Task: estimate the RPBE//rev-vdW-DF2 result for the I-transfer step from adsorbed RuI3 to the Ru(0001) surface, RuI3* → RuI2* + I*.
Answer: activation barrier from the adsorbed reactant 0.09 eV

Task: estimate the optB88-vdW//rev-vdW-DF2 result for the surface reaction CH3CHCHC(a) → CH2CHCHC(a) + H(a) on the Si termination of TiSi(210) (unit cell axes b < c < a) (remark: the same calculation in rev-vdW-DF2 missed its lab check).
Answer: activation barrier from the adsorbed reactant 1.01 eV